ScAlO3 [Cm] by r²SCAN -> computed lowest direct bandgap 4.893 eV
barium germanate [Amm2, No. 38] by HSE06@PBE -> computed lowest direct bandgap 2.820 eV